formula & case & functional & remark & initial-state O 1s binding-energy shift (relative to its element's mean in the defect-free film) [eV] & initial-state O 1s binding-energy shift (relative to the same atom without the defect) [eV] \\
\hline
amorphous InGaZnO4 (cooled at 3 K/ps) & O atom (bonded to 2 In and 1 Zn; 3.05 Å from the defect) at an O vacancy holding one H (charge +1; as H on metal; the missing O was bonded to 2 Ga and 1 Zn; nearest metals Ga at 1.7 Å, Zn at 1.8 Å, Ga at 2.1 Å, Zn at 3.6 Å and In at 3.6 Å) & r2SCAN meta-GGA & not checked against measurements; a learned potential made the glass; includes a lasting rearrangement of the glass; without the cell's charged background, about 0.2 eV higher per unit of positive charge; with the core hole its sign may differ & -0.47 & 0.14 \\